Computed values

1. As<sub>8</sub>Ga<sub>7</sub>In [P1], neutral V<sub>Ga</sub> (site 6 of 7), relative to the pure elements, supercell of 32 atoms: PBEsol+D3 (remark: doubtful: it includes the strain energy of another functional's geometry) defect formation energy 3.0 eV
2. MgZn2As2P4 [P-42m]: r2SCAN meta-GGA (remark: doubtful: the cell and its end members may not have kept one structure) energy of mixing from Mg3As2P4 and Zn3As2P4 in the P-43m structure 2.298 meV/atom